Calculated properties

| Formula | System | Method | Remark | ¹¹⁵In NQCC (C_Q) [MHz] | ηQ |
|---|---|---|---|---|---|
| amorphous multicomponent oxide with In, Ga and Zn cations in a mole ratio of 4:1:1 | In atom (bonded to 5 O; 3.29 Å from the defect) at an O vacancy holding one H (charge +1; as H on metal; the missing O was bonded to 2 In and 1 Ga; nearest metals In at 2.0 Å, In at 2.2 Å, Ga at 2.9 Å, In at 3.3 Å and In at 3.9 Å) | r²SCAN | such values missed their lab check, which had only other elements; a learned potential made the glass; includes a lasting rearrangement of the glass | 119 | 0.80 |
| non-crystalline InGaZnO4 | In atom (neighbours O at 2.09, 2.14, 2.17, 2.32 and 2.41 Å; H at 1.90 Å; nearest metal Zn at 3.05 Å; 1.9 Å from the defect) at interstitial H (charge -1; as H on metal; nearest metals In at 1.9 Å, Zn at 2.1 Å, Ga at 2.1 Å, Zn at 2.3 Å and In at 3.1 Å) | r²SCAN | such values missed their lab check, which had only other elements; a learned potential made the glass; usually not the lowest form at this charge | 302 | 0.28 |
| amorphous In-Zn-O with In:Zn = 2:1 | In atom (bonded to 6 O; 3.37 Å from the defect) at interstitial H (charge -1; as H on metal; nearest metals Zn at 1.7 Å, In at 1.8 Å, Zn at 3.0 Å, In at 3.2 Å and In at 3.3 Å) | r²SCAN | such values missed their lab check, which had only other elements; a learned potential made the glass; usually not the lowest form at this charge | 199 | 0.70 |
| amorphous multicomponent oxide with In, Ga and Zn cations in a mole ratio of 4:2:3 | In atom (neighbours O at 2.14, 2.16, 2.16, 2.27 and 2.34 Å; H at 1.99 Å; nearest metal Ga at 3.12 Å; 1.99 Å from the defect) at an O vacancy holding one H (charge +1; as H on metal; the missing O was bonded to 3 In; nearest metals In at 2.1 Å, In at 2.2 Å, In at 2.4 Å, In at 3.1 Å and In at 3.2 Å) | LAK on r2SCAN geometries | such values missed their lab check, which had only other elements; a learned potential made the glass | 166 | 0.81 |